Simulation summary

Task: estimate the GAM result for substitutional As on the Si site in scheelite-type zirconium(IV) silicate (on 1 of 4 sublattice sites).
Answer: total magnetization of the cell 1 Bohr magnetons and largest atomic spin magnetic moment 0.262 Bohr magnetons

Task: estimate the r2SCAN result for the (101) Ni5Fe surface (space group #123) (11.9 Å thick layer).
Answer: near-Fermi-level density of states (DOS, window half-width ≈ 0.2 eV) 0.946 states/eV per atom, spin polarisation of the electronic states near the Fermi level -69.04 % and largest atomic spin magnetic moment 3.161 Bohr magnetons

Task: estimate the HSEsol result for Sn6AuCo (space group #148).
Answer: near-Fermi-level density of states (DOS, window half-width ≈ 0.2 eV) 0.399 states/eV per atom

Task: estimate the LDA result for the (010) NiSbAs surface (space group #31) (9.8 Å thick layer).
Answer: surface energy σ 1.31 J/m2

Task: estimate the SOGGA result for a neutral Ti antisite on the Zr site in ordered Zr0.4Ti0.6C (space group #166) (40-atom supercell).
Answer: near-Fermi-level density of states (DOS, window half-width ≈ 0.4 eV) 0.174 states/eV per atom

Task: estimate the HSE06 result for AuCuRb2IBr5 (space group #42).
Answer: ρ_calc 4.566 g/cm³, average distance from each atom to its closest neighbor 2.721 Å, a-axis length 10.97 Å, unit cell dimension b 11.44 Å, lattice parameter c 11.11 Å and average distance between each I atom and its closest neighbour 2.627 Å

Q: What does PBEsol give for substitutional Se on the B site in AlB2-type yttrium diboride (on 1 of 36 sublattice sites)?
A: The near-Fermi-level density of states (DOS, window half-width ≈ 0.4 eV) is 0.322 states/eV per atom.

Task: estimate the PET-OMat-S (machine-learned potential) result for a neutral Ta vacancy (site 2 of 2) in Ta3ZrC4 (space group #139) (32-atom simulation cell, with respect to the elemental phases).
Answer: E_f 4.53 eV

Task: estimate the r2SCAN+SOC result for the neutral Ga self-interstitial in GaTi3C (space group #221) (40-atom simulation cell, with respect to the elemental phases).
Answer: E_f 4.01 eV

Task: estimate the PBEsol result for ordered In0.2Ga0.8As0.2Sb0.8 (space group #160).
Answer: lowest ω_opt(Γ) (< 0 if imaginary) 28.28 cm^-1

Task: estimate the r2SCAN result for the (110) surface of ScPd5Zn4 (space group P4/mmm) (4.5 Å film).
Answer: average distance from each atom to its closest neighbor 2.590 Å, vertical distance between the film's topmost and bottommost nuclei 2.553 Å and shortest interatomic contact 2.558 Å

Task: estimate the r2SCAN+rVV10 result for the (11-20) surface of SrRuFeO6 (space group P312) (10.1 Å film).
Answer: electron affinity (EA) 5.59 eV

Q: What does PBEsol+D3 give for a sheet of InAlCl6 (space group C2) (3 layers)?
A: The computed band gap Eg is 3.80 eV.

Task: estimate the r2SCAN result for the (10-10) In6NiMgSr2 surface (space group #164) (6.0 Å thick layer) (remark: doubtful).
Answer: near-Fermi-level density of states (DOS, window half-width ≈ 0.2 eV) 0.609 states/eV per atom

Q: What does MACE-MPA-0+D3(BJ) (machine-learned potential) give for substitutional Bi on the Ta site (site 1 of 2) in Ta4SrO11 (space group #182) (on 1 of 8 sublattice sites)?
A: The ΔE_sub is 7.43 eV.

Q: What does PET-OMat-S (machine-learned potential) give for Hf2PSe (space group #160)?
A: The bulk modulus K is 111 GPa.

Task: estimate the HSE06 result for a neutral interstitial O atom in RhSrNaF6 (space group #149) (27-atom supercell).
Answer: maximum atomic displacement in the host lattice 1.441 Å

Q: What does HSE06+D3(BJ) give for a neutral Se vacancy (site 4 of 4) in Hf2TaS2Se4 (space group P3m1) (36-atom cell, from the pure elements) (remark: doubtful: it includes the strain energy of another functional's geometry)?
A: The E_f is 2.24 eV.

Task: estimate the r2SCAN result for a (110) film of Sc3RuAg2 (about 9 Å thick (on the ordered crystal's own axes)).
Answer: near-Fermi-level density of states (DOS, window half-width ≈ 0.2 eV) 0.806 states/eV per atom

Task: estimate the r2SCAN result for Hf4Cu4Ge2Si2BiSb3 (space group #42).
Answer: near-Fermi-level density of states (DOS, window half-width ≈ 0.4 eV) 0.233 states/eV per atom and ΔE_mix vs. P-4m2 Hf2Cu2GeSiSb2 and P-4m2 Hf2Cu2GeSiBi2 2.040 meV per atom

Q: What does r2SCAN+D3(BJ)-ATM+SOC give for the (100) Nb2Zr3N5 surface (space group #12) (13.8 Å thick layer)?
A: The near-Fermi-level density of states (DOS, window half-width ≈ 0.2 eV) is 0.400 states/eV per atom.

Task: estimate the r2SCAN result for the (11-20) ordered In0.5Al0.5As surface (space group #156) (8.3 Å thick layer).
Answer: ionization potential 5.53 eV

Task: estimate the HSE12 result for the (11-20) surface of CaYPt4In2 (space group P-6m2) (6.8 Å film).
Answer: computed band gap Eg 0.00 eV

Q: What does BEEF-vdW give for substitutional Fe on the Pt site (next to 8 Pt and 4 Y) in Pt6MnY (space group #123) (on 1 of 24 sublattice sites)?
A: The near-Fermi-level density of states (DOS, window half-width ≈ 0.4 eV) is 0.745 states/eV per atom, the spin polarisation of the electronic states near the Fermi level is 4.91 %, the total magnetization of the cell is 20.7 Bohr magnetons and the largest atomic spin magnetic moment is 3.900 Bohr magnetons.